Calculated properties

compound & symmetry & theory & result \\
\hline
Ag3HfRbSe4 & P-43m & r2SCAN+rVV10 & nearest-neighbour Hf–Se distance 2.50 Å; nearest-neighbour Ag–Se distance 2.73 Å; nearest-neighbour Rb–Se distance 3.14 Å \\
CuGa2Sc & Pnma & r2SCAN meta-GGA & nearest-neighbour Cu–Ga distance 2.46 Å; nearest-neighbour Sc–Ga distance 2.84 Å \\